compound & symmetry & functional & result \\
\hline
inverse perovskite Tb$_3$InN & - & r²SCAN & interband ε2 (3 eV) 12; interband ε2 (5 eV) 6.8 \\
HfNiIrPt & Pmmm & r²SCAN & log moment slope with log volume 1.46; hydrostatic bulk modulus 243 GPa \\
TlBaPS4 & P21/m & HSE06 & calculated least direct gap 3.03 eV; calculated band gap with spin-orbit coupling 2.92 eV; calculated least direct gap with spin-orbit coupling 2.95 eV \\
Cu$_3$Au$_2$Ga$_2$ & C2/m & r²SCAN & colour CIELAB (L*) 86; colour CIELAB (a*) 1; colour CIELAB (b*) 6; colour CIELAB (C*) 6 \\
Na$_2$LiTiCl$_6$ & P1 & r2SCAN+U & volume 22.5 Å³/atom \\
Li$_6$PuO$_6$ & R$\bar{3}$m & r2SCAN+U & electrons per atom (filled shells, Pu 6d) 1.7; band centre from the valence band top (filled shells, Pu 6d) -3.65 eV; electrons per atom (filled shells, Pu 5f) 4.7; band centre from the valence band top (filled shells, Pu 5f) -2.06 eV; electrons per atom (filled shells, O 2p) 5.0; band centre from the valence band top (filled shells, O 2p) -2.48 eV \\
K$_3$Ac$_3$PaS$_8$ & R$\bar{3}$m & r2SCAN+rVV10 shifted to the HSE06 gap & refractive index at 589 nm (across c) 2.17; refractive index at 589 nm (along c) 2.01 \\
Bi & I4/mmm & r2SCAN+rVV10 & plasma frequency 8.96 eV; rms Fermi velocity 15.3 ×10⁵ m/s; resistivity times mean free path 9.61 ×10⁻¹⁶ Ω m²; lowest plasma frequency 5.09 eV; highest plasma frequency 10.37 eV; resistivity times mean free path along best axis 7.30 ×10⁻¹⁶ Ω m² \\
FrAg$_5$Cl$_6$ & C2/m & r2SCAN+rVV10 & mean Bader basin volume (Fr) 37.3 Å³; mean Bader basin volume (Ag) 21.1 Å³; mean Bader basin volume (Cl) 25.8 Å³ \\
AgAl$_6$ & P$\bar{1}$ & r²SCAN & mean Bader basin volume (Ag) 21.6 Å³; mean Bader basin volume (Al) 15.3 Å³ \\
Pd$_7$ZnSb$_2$Te$_2$ & I4/mmm & r²SCAN & mean Bader basin volume (Pd) 17.8 Å³; mean Bader basin volume (Zn) 11.6 Å³; mean Bader basin volume (Sb) 24.8 Å³; mean Bader basin volume (Te) 27.3 Å³ \\
Ca2LaPd2 & P21/m & r²SCAN & formation energy -0.60 eV/atom \\